Computed values

At the ωB97M-V//r2SCAN+rVV10 level, benzaldehyde adsorbed on α-cristobalite SiO2(101) with 4.9 single silanols per nm² (molecularly adsorbed at 0.61 per nm²) (remark: the same calculation in r2SCAN+rVV10 missed its lab check) shows an E_ads (negative for stable adsorption) of -0.87 eV.